DFT results

Calculations on a neutral Si vacancy (V_{Si}) in Ge11Si (space group R3) (48-atom cell, Si-rich) with r²SCAN+SOC (remark: doubtful: it includes the strain energy of another functional's geometry) yield a formation enthalpy of 2.6 eV.

With DFT (LDA), we obtain for an atomically thin sheet of In5GaTeSe5 (space group Cm) (2 layers) an electron effective mass m* of 0.14 m_e.